Computed values

Task: estimate the SevenNet-0 (machine-learned potential) result for Y2O3 (space group Pbcn).
Answer: total energy with respect to the Ia-3 structure 63.61 meV atom⁻¹